Calculated properties

Crystal, Case, Method, V 3d share of the orbital emptied by vertical ionization [%], Cl 3p share of the orbital emptied by vertical ionization [%], Share of the orbital emptied by vertical ionization that lies outside the free atoms' occupied shells [%], Root-mean-square radius of the orbital emptied by vertical ionization [Å]
gaseous VCl3(OSiMe3), name: trichloro(trimethylsiloxo)vanadium, ωB97M-V//ωB97X-D3(BJ), 68, 24, 4, 1.4